GGA-PBEsol run on Ni in Fm3̄m, free-standing 2.2 nm thick (111) film, 11-layer slab finished: maximum atomic magnetic moment = 0.66 Bohr magnetons, min. on-site moment μ_min (negative if antiparallel to μ_max) = 0.61 Bohr magnetons, summed site magnetic moments Σm_i per 11-atom cell = 6.96 Bohr magnetons
r²SCAN run on Rh in Fm3̄m, cleavage through a sheet of Ru on Rh sites in the (111) plane, 4.0 Ru atoms/nm² (1 per 4 primitive surface cells), charge-neutral supercell, cleaved between atomic layers 2.19 Å apart (remark: may be of another magnetic state; r2SCAN probably overstates the clean faces' magnetism) finished: largest site magnetic moment with the two halves pulled rigidly apart by 0.9 Å = 0.67 Bohr magnetons, largest site magnetic moment with the two halves pulled rigidly apart by 1.4 Å = 0.89 Bohr magnetons, largest site magnetic moment with the two halves pulled rigidly apart by 2.2 Å = 0.95 Bohr magnetons, maximum local magnetic moment at large rigid separation = 0.88 Bohr magnetons
PBEsol on rescaled r2SCAN geometries run on NbP in I41md, free-standing 1.71 nm diameter [100] nanowire, 48 atoms per repeat, as Nb24P24 (remark: another spin state competes) finished: maximum atomic magnetic moment = 0.40 Bohr magnetons, min. on-site moment μ_min (negative if antiparallel to μ_max) = -0.13 Bohr magnetons, summed site magnetic moments Σm_i per 48-atom cell = 1.27 Bohr magnetons
RPBE on rescaled r2SCAN geometries run on TiAl in P4/mmm, free-standing 2.95 nm thick (110) film, 21 atomic monolayers, Al termination top and bottom, 4-atom cell indexing (remark: functionals differ widely on its moments) finished: maximum atomic magnetic moment = 0.00 Bohr magnetons
r²SCAN run on Mo in Im3̄m, cleavage through a sheet of Mn on Mo sites in the (100) plane, 2.52 Mn atoms/nm² (1 per 4 primitive surface cells), charge-neutral supercell, cleaved between atomic layers 1.58 Å apart (remark: r2SCAN probably overstates the clean faces' magnetism) finished: largest site magnetic moment with the two halves pulled rigidly apart by 0.25 Å = 3.52 Bohr magnetons, largest site magnetic moment with the two halves pulled rigidly apart by 0.45 Å = 3.63 Bohr magnetons, largest site magnetic moment with the two halves pulled rigidly apart by 0.65 Å = 3.71 Bohr magnetons, largest site magnetic moment with the two halves pulled rigidly apart by 0.9 Å = 3.77 Bohr magnetons, largest site magnetic moment with the two halves pulled rigidly apart by 1.4 Å = 3.87 Bohr magnetons, largest site magnetic moment with the two halves pulled rigidly apart by 2.2 Å = 3.93 Bohr magnetons
r²SCAN run on Ta2N in P-3m1, free-standing 0.81 nm diameter [2-1-10] nanowire, 12 atoms per repeat, as Ta8N4 (remark: magnetic here, unlike the bulk, perhaps spuriously) finished: maximum atomic magnetic moment = 0.45 Bohr magnetons, min. on-site moment μ_min (negative if antiparallel to μ_max) = -0.32 Bohr magnetons, summed site magnetic moments Σm_i per 12-atom cell = 0.01 Bohr magnetons
r²SCAN run on Pd₂Al₃ in P3̄m1, free-standing 0.44 nm diameter [10-10] nanowire, Al₄Pd₃ per period, 7 atoms in total (remark: partly reconstructed from the ideal cut; magnetic here, unlike the bulk, perhaps spuriously; another spin state competes) finished: maximum atomic magnetic moment = 0.03 Bohr magnetons, min. on-site moment μ_min (negative if antiparallel to μ_max) = 0.01 Bohr magnetons, summed site magnetic moments Σm_i per 7-atom cell = 0.13 Bohr magnetons
r²SCAN run on RhSi in Pnma, free-standing 0.77 nm thick (010) film, 5-layer slab (remark: magnetic here, unlike the bulk, perhaps spuriously; functionals differ widely on its moments) finished: maximum atomic magnetic moment = 0.20 Bohr magnetons, min. on-site moment μ_min (negative if antiparallel to μ_max) = -0.01 Bohr magnetons, summed site magnetic moments Σm_i per 20-atom cell = 1.10 Bohr magnetons
r²SCAN run on SiC in P6₃mc, cleavage on the (0001) plane, 6H polytype, cleaved between atomic layers 1.89 Å apart, giving one Si-terminated and one C-terminated surface finished: largest site magnetic moment with the two halves pulled rigidly apart by 1.4 Å = 0.29 Bohr magnetons, largest site magnetic moment with the two halves pulled rigidly apart by 1.9 Å = 0.40 Bohr magnetons, largest site magnetic moment with the two halves pulled rigidly apart by 2.6 Å = 0.44 Bohr magnetons, largest site magnetic moment with the two halves pulled rigidly apart by 3.6 Å = 0.45 Bohr magnetons
r²SCAN run on Al3Ir in P63/mmc, free-standing 1.16 nm thick (0001) film, 9 atomic layers, both faces Al-terminated and cut 1.32 Å above the next Al/Ir layer (remark: magnetic here, unlike the bulk, perhaps spuriously) finished: maximum atomic magnetic moment = 0.11 Bohr magnetons, min. on-site moment μ_min (negative if antiparallel to μ_max) = 0.00 Bohr magnetons, summed site magnetic moments Σm_i per 12-atom cell = 0.46 Bohr magnetons
RPBE on rescaled r2SCAN geometries run on Ni₂Si in Pnma, free-standing 0.64 nm diameter [001] nanowire, Ni₁₄Si₇ per period, 21 atoms in total (remark: functionals differ widely on its moments) finished: maximum atomic magnetic moment = 0.00 Bohr magnetons
PBEsol on rescaled r2SCAN geometries run on ScAl in Pm-3m, free-standing 0.6 nm diameter [100] nanowire, 5 atoms per repeat, as Al3Sc2 (remark: functionals differ widely on its moments) finished: maximum atomic magnetic moment = 0.05 Bohr magnetons, min. on-site moment μ_min (negative if antiparallel to μ_max) = 0.00 Bohr magnetons, summed site magnetic moments Σm_i per 5-atom cell = 0.11 Bohr magnetons
r2SCAN on rescaled PBEsol geometries run on Co in P6₃/mmc, free-standing 1.19 nm thick (0001) film, slab of 6 atomic layers, ordered Cl adlayer (9.6 atoms/nm²) on the top surface finished: maximum atomic magnetic moment = 1.89 Bohr magnetons, min. on-site moment μ_min (negative if antiparallel to μ_max) = 0.06 Bohr magnetons, summed site magnetic moments Σm_i per 13-atom cell = 22.04 Bohr magnetons
PBEsol on rescaled r2SCAN geometries run on OsAl in Pm3̄m, free-standing 0.96 nm diameter [111] nanowire, Al₁₄Os₁₄ per period, 28 atoms in total (remark: functionals differ widely on its moments) finished: maximum atomic magnetic moment = 0.29 Bohr magnetons, min. on-site moment μ_min (negative if antiparallel to μ_max) = 0.00 Bohr magnetons, summed site magnetic moments Σm_i per 28-atom cell = 1.30 Bohr magnetons
r²SCAN run on OsSi in Pm3̄m, free-standing 0.21 nm thick (110) film, 1 monolayer (remark: magnetic here, unlike the bulk, perhaps spuriously) finished: maximum atomic magnetic moment = 1.25 Bohr magnetons, min. on-site moment μ_min (negative if antiparallel to μ_max) = -0.04 Bohr magnetons, summed site magnetic moments Σm_i per 2-atom cell = 1.21 Bohr magnetons
r²SCAN run on Cu₂Al₃ in P3̄m1, free-standing 1.16 nm diameter [2-1-10] nanowire, Al₁₈Cu₁₂ per period, 30 atoms in total (remark: magnetic here, unlike the bulk, perhaps spuriously; functionals differ widely on its moments; another spin state competes) finished: maximum atomic magnetic moment = 0.10 Bohr magnetons, min. on-site moment μ_min (negative if antiparallel to μ_max) = -0.05 Bohr magnetons, summed site magnetic moments Σm_i per 30-atom cell = 0.35 Bohr magnetons
r²SCAN run on Si in P6₃/mmc, cleavage on the (0001) plane, lonsdaleite structure, fracture between atomic layers separated by 2.37 Å finished: largest site magnetic moment with the two halves pulled rigidly apart by 1.9 Å = 0.22 Bohr magnetons, largest site magnetic moment with the two halves pulled rigidly apart by 2.6 Å = 0.25 Bohr magnetons, largest site magnetic moment with the two halves pulled rigidly apart by 3.6 Å = 0.26 Bohr magnetons, maximum local magnetic moment at large rigid separation = 0.26 Bohr magnetons
RPBE on rescaled r2SCAN geometries run on Cu in Fm3̄m, free-standing 3.1 nm thick (111) film, slab of 15 atomic layers, ordered O adlayer (9 atoms/nm²) on the top surface (remark: functionals differ widely on its moments) finished: maximum atomic magnetic moment = 0.00 Bohr magnetons